Computed values

PBEsol+DMFT gives the (110) surface of Fe2Al (I41/amd) (3.8 Å film) a largest screened d-shell local moment in the paramagnetic phase of 2.442 μ_B and a maximum equal-time d-shell moment of 2.697 μ_B.
r2SCAN+rVV10 predicts that NbW3Se4Te4 (Pm, no. 6) has a unit-cell parameter a of 5.993 Å, a unit cell dimension b of 3.456 Å and a unit cell dimension c of 13.62 Å.
r²SCAN predicts that an ordered In0.5Ga0.5P0.25Sb0.75(11-20) slab (R-3m, no. 166) (film thickness 7.9 Å) has a specific surface energy of 0.35 J/m2.
HSE12 gives a neutral Ca vacancy (site 2 of 2) in SrCa4S5 (C2/m) (30-atom cell) (remark: doubtful) a total spin magnetic moment of the cell of 2 μ_B.
PBEsol gives a Mg2Sc2Ir4B(101) slab (I4/mmm, no. 139) (film thickness 14.0 Å) a DOS near EF (about ±0.2 eV) of 0.285 states/eV per atom.
r²SCAN gives Zr3Ti2NbSn2Pb (Amm2, no. 38) a mean Nb–neighbor distance (4 nearest neighbors) of 2.841 Å.
r2SCAN+D3(BJ) gives a two-dimensional structure of HfTe5 (Cm, no. 8) (3L) (remark: doubtful) an E_vac − E_CBM of 4.36 eV.
rev-vdW-DF2 gives the point defect W_Ti in Ti3Se4 (P63/m, no. 176) (sublattice concentration 1/12) (remark: doubtful: it includes the strain energy of another functional's geometry) a substitutional energy of 2.67 eV.